DFT results

According to DFT-PBEsol, FeGa2Te4 (P-42m) has a volume per atom of 29.1 A^3/atom.